Simulation summary

gas-phase dissociative ionization e⁻ + nBuNH2 → NH2CH2CH2⁺ (rearranged) + C2H5 + 2 e⁻, parent molecule: butylamine
functional: PBE0-D3(BJ)//ωB97X-D3(BJ)
thermochemical threshold energy at 0 K: 8.87 eV

K single atom + V_S(top) + V_S(bottom), same column, in free-standing 1H-MoS2 monolayer
functional: HSE06+rVV10 on r2SCAN+rVV10 geometries
remark: not checked against measurements
barrier to pass through the sheet from where it lands: 7.24 eV

gas-phase dissociative electron attachment e⁻ + Zn(NHtBu) → Zn + NHtBu⁻
functional: ωB97M-V//ωB97X-D3(BJ)
remark: not checked against measurements
thermochemical threshold energy at 0 K: 0.00 eV

wurtzite ZnO, O interstitial (O_i), defect charge +1, electron spin 1/2, point symmetry ~C1
functional: DD-PBE0 on HSE06 geometries
net spin on all the O atoms: 0.96 electrons
net spin on all the Zn atoms: 0.04 electrons